LuSbO4 [I4_1/a, tetragonal]
functional: G₀W₀@r²SCAN (with r²SCAN's spin-orbit coupling added)
calculated least direct gap by G0W0 with spin-orbit coupling: 4.69 eV
calculated excess of the least direct gap over the band gap by G0W0 with spin-orbit coupling: 0.00 eV